## marcasite FeS₂ [Pnnm], (0 1 0)-oriented surface, 10.8 Å film
DFT (PBE) results
remark: doubtful
valence band maximum below the vacuum level: 5.04 eV